First-principles data

crystal & symmetry & case & theory & softest optical mode frequency at q = 0 (negative if unstable) [cm-1] \\
\hline
CsCl-type RuSi & Pm-3m & +3.38% shear strain between [110] and [001] & PBEsol & 199.8 \\
Mg2Cd3O5 & I4/mmm & - & r²SCAN & 72.10 \\